Calculated properties

[r²SCAN+D3(BJ)] GeSiC2 (No. 160), neutral Si vacancy defect (v_Si), periodic cell with 28 atoms: maximum change in position of a host atom = 0.270 Å
[r2SCAN] Sr3IrN3 (strontium iridium nitride) (No. 176), neutral Ir interstitial (Ir_i), periodic cell with 28 atoms: maximum change in position of a host atom = 0.827 Å
[r2SCAN] MnSnSb2O8 (Cmmm), neutral O interstitial, 24-atom cell (remark: not the ground state): maximum change in position of a host atom = 0.711 Å
[r2SCAN] Sc-Hf-Zr-Ti compound Sc2HfZr4Ti (No. 123), neutral interstitial O (O_i), periodic cell with 32 atoms: maximum change in position of a host atom = 0.090 Å
[PBEsol] GeSi7 (No. 1), neutral Ge interstitial (Ge_i), periodic cell with 32 atoms: maximum change in position of a host atom = 0.180 Å
[r2SCAN] CuIn4AlO8 (copper indium aluminum oxide) (No. 216), neutral interstitial H (H_i), periodic cell with 28 atoms: maximum change in position of a host atom = 0.704 Å
[r2SCAN] Ti-Sn compound Ti8Sn (No. 139), neutral interstitial C (C_i), periodic cell with 27 atoms: maximum change in position of a host atom = 0.092 Å
[r2SCAN] La-Pd-Ni-Ga compound La2Pd3NiGa2 (No. 156), neutral Pd interstitial (Pd_i), periodic cell with 32 atoms: maximum change in position of a host atom = 2.992 Å
[r2SCAN] CdIn2GeO6 (No. 146), neutral interstitial Ne (Ne_i), periodic cell with 40 atoms: maximum change in position of a host atom = 0.240 Å
[r2SCAN] Ta4V2C3 (tantalum vanadium carbide) (No. 156), neutral vanadium interstitial, periodic cell with 36 atoms: maximum change in position of a host atom = 1.135 Å
[r²SCAN+D3(BJ)] Hf3TiSe8 (hafnium titanium selenide) (No. 166), neutral Se interstitial (Se_i), periodic cell with 24 atoms (remark: doubtful: the cell, or its vacuum, may be too small for this result): maximum change in position of a host atom = 0.877 Å
[HSE06] Cd2Zn3Te5 (cadmium zinc telluride) (No. 8), neutral interstitial H (H_i), periodic cell with 30 atoms: maximum change in position of a host atom = 0.184 Å
[r2SCAN] Y-Cu-Al compound YCu3Al2 (No. 191), neutral Y interstitial (Y_i), periodic cell with 54 atoms: maximum change in position of a host atom = 0.951 Å
[HSE06] Al2SSe2 (No. 44), neutral S interstitial (S_i), periodic cell with 45 atoms: maximum change in position of a host atom = 1.084 Å
[r2SCAN] SrBi2SnO6 (strontium bismuth tin oxide) (No. 146), neutral O interstitial (O_i), periodic cell with 30 atoms: maximum change in position of a host atom = 0.846 Å
[r2SCAN] SnGeSi4 (No. 164), neutral Ge interstitial (Ge_i), periodic cell with 36 atoms: maximum change in position of a host atom = 1.339 Å
[r²SCAN+D3(BJ)] ZrSn3S7Se (P3m1), neutral S interstitial, 36-atom cell: maximum change in position of a host atom = 0.593 Å
[r2SCAN] NaO (sodium oxide) (No. 194), neutral interstitial He (He_i), periodic cell with 32 atoms: maximum change in position of a host atom = 0.065 Å
[r2SCAN] Pd5Si (Cmcm), neutral Pd vacancy (next to 2 Si), 36-atom cell: maximum change in position of a host atom = 0.091 Å
[r2SCAN] In3AlAs4 (indium aluminum arsenide) (No. 115), neutral In interstitial (In_i), periodic cell with 32 atoms: maximum change in position of a host atom = 0.301 Å
[HSE06] Sc2InF7 (scandium indium fluoride) (No. 65), neutral F interstitial (F_i), periodic cell with 30 atoms: maximum change in position of a host atom = 1.190 Å
[r2SCAN] Zr2Mo2C3 (R3m), neutral Zr interstitial, 28-atom cell: maximum change in position of a host atom = 2.123 Å
[r2SCAN] Y2Pt2Pd4B (yttrium platinum palladium boride) (No. 139), neutral interstitial H (H_i), periodic cell with 36 atoms: maximum change in position of a host atom = 0.106 Å
[r2SCAN] Ru6IrAg (P4/mmm), neutral O interstitial, 32-atom cell: maximum change in position of a host atom = 0.188 Å
[r2SCAN] LiSrCrF6 (lithium strontium chromium fluoride) (No. 149), neutral Sr interstitial (Sr_i), periodic cell with 27 atoms: maximum change in position of a host atom = 2.406 Å
[r2SCAN] Hf3ZrC2Te2 (No. 156), neutral interstitial N (N_i), periodic cell with 32 atoms: maximum change in position of a host atom = 0.167 Å
[rVV10] SbP (No. 2), neutral P interstitial (P_i), periodic cell with 36 atoms: maximum change in position of a host atom = 0.610 Å
[r²SCAN+D3(BJ)] Zr3TaS8 (zirconium tantalum sulfide) (No. 166), neutral interstitial C (C_i), periodic cell with 24 atoms: maximum change in position of a host atom = 1.057 Å
[HSE06] Rb2PtAs2 (C2/c), neutral Pt interstitial, 30-atom cell: maximum change in position of a host atom = 0.446 Å
[r2SCAN] Ca-In-Ga compound Ca5InGa2 (No. 69), neutral Ca on the Ga site (Ca_Ga), periodic cell with 32 atoms: maximum change in position of a host atom = 0.732 Å
[r2SCAN] CaW2B6 (calcium tungsten boride) (No. 71), neutral interstitial N (N_i), periodic cell with 27 atoms: maximum change in position of a host atom = 0.255 Å
[r2SCAN] Cd2Zn2SSe3 (No. 156), neutral interstitial H (H_i), periodic cell with 32 atoms: maximum change in position of a host atom = 0.468 Å